Simulation summary

| Compound | Space group | Case | Functional | Result |
|---|---|---|---|---|
| Sc7NiBr12 | R-3 | neutral Sc vacancy (next to 6 Br), 40 atoms/cell | r2SCAN+rVV10 | total spin moment ms of the cell 1 μB; highest spin moment of any atom 0.047 μB |
| Ti4RhPd | P4/mmm | - | PET-MAD-S 1.6 (machine-learned potential) | B0 137 GPa |
| MgHgSe2 | P1 | Au atom occupying a Hg lattice site (site 2 of 2), 12.5% Au doping | HSE06 | theoretical maximum gap around the Fermi energy 0.978 eV; theoretical highest occupied to lowest unoccupied eigenvalue gap 0.978 eV; total spin moment ms of the cell 1 μB; highest spin moment of any atom 0.319 μB |
| In6AlPSb6 | P1 | neutral Sb vacancy (site 6 of 6), 28-atom cell, μi = μi(pure element) | r2SCAN+D3(BJ) | defect formation energy 2.60 eV |